Simulation summary

Calculations on Ag₂GeSiTe₄ [Ama2] with MACE-MPA-0 (machine-learned potential) yield a highest zone-center phonon frequency of the computed cell of 297.9 cm⁻¹ and an E − E(Fmm2 ordering) of 16.32 meV/atom.
Calculations on Mg2SiO4 [C2/m] with DFT (r2SCAN) yield a me* of 0.38 m₀.